Simulation summary

formula & space group & theory & permittivity at 633 nm (ε1) & permittivity at 633 nm (ε2) \\
\hline
AlGaAuNb & #47 & r2SCAN meta-GGA & 9.8 & 17 \\
PdCa2 & #140 & r2SCAN meta-GGA & -9.0 & 5.3 \\
PaK8O6 & #148 & r²SCAN+rVV10 & 2.8 & 0.32 \\
ZnRhHf2 & #123 & r2SCAN meta-GGA & 0.27 & 20 \\
ordered CaPt2In0.5Ga1.5 & #115 & r2SCAN meta-GGA & -13 & 18 \\
NiTa2B3 & #69 & r2SCAN meta-GGA & 7.0 & 18 \\
PdTiSi & #62 & r2SCAN meta-GGA & 0.14 & 22 \\
CaPt7Sb2P2 & I4/mmm & r2SCAN meta-GGA & -1.3 & 24 \\
Nb2Ni9Au & P4/mmm & r2SCAN meta-GGA & -4.3 & 37 \\
Cu6BaP2 & #123 & r2SCAN meta-GGA & 1.1 & 14 \\
Co3FeTi2 & #164 & r2SCAN meta-GGA & 12 & 27 \\
Zr2AsP & R3m & r2SCAN meta-GGA & 6.5 & 22 \\